Within harmonic transition-state theory on optB88-vdW//rev-vdW-DF2, the reaction Rh(C2H4)2(Cp)* → Rh(C2H4)2* + (Cp)* on Rh(111) precovered with 7.6 CO per nm² (A = 1.57 nm²) (remark: the same calculation in rev-vdW-DF2 missed its lab check on clean surfaces' barriers; DFT didn't follow the whole path; may be too fast, as any rise to the separated fragments isn't counted) is found to have a log10 of the forward rate constant in s⁻¹ (200 °C) of 6.3, a log10 of the forward rate constant in s⁻¹ (300 °C) of 7.3 and a log10 of the forward rate constant in s⁻¹ (400 °C) of 8.1.
the reaction Ir(C2H4)2(Cp)* → Ir(C2H4)(Cp)* + C2H4* on Ir(211) precovered with 5.5 H per nm² (A = 1.82 nm²) was studied in harmonic transition-state theory on RPBE//rev-vdW-DF2 (remark: an adsorbate's ring lies on the surface, and has nearly left its metal; may be too fast, as any rise to the separated fragments isn't counted), where its log10 of the forward rate constant in s⁻¹ (200 °C) equals 9.2, its log10 of the forward rate constant in s⁻¹ (300 °C) equals 9.8 and its log10 of the forward rate constant in s⁻¹ (400 °C) equals 10.3.
HCHO(ads) → CH₂(ads) + O(ads) on chd-precovered (1.9 nm⁻²) Ru(0001) (1.59 nm² cell, chd: 1,3-cyclohexadiene) was studied in harmonic transition-state theory on r2SCAN+rVV10//rev-vdW-DF2 (remark: the same calculation in rev-vdW-DF2 missed its lab check on clean surfaces' barriers), where its log10 of the forward rate constant in s⁻¹ (200 °C) equals 4.0, its log10 of the forward rate constant in s⁻¹ (300 °C) equals 5.6, its log10 of the forward rate constant in s⁻¹ (400 °C) equals 6.7 and its log10 of the backward rate constant in s⁻¹ (300 °C, per site at unit coverages) equals -6.6.
Within harmonic transition-state theory on RPBE//rev-vdW-DF2, MoO₂(CH₃)I* dissociation into MoO₂I* and CH₃* on Mo(111) is found to have a log10 of the forward rate constant in s⁻¹ (200 °C) of 13.0, a log10 of the forward rate constant in s⁻¹ (300 °C) of 13.1 and a log10 of the forward rate constant in s⁻¹ (400 °C) of 13.1.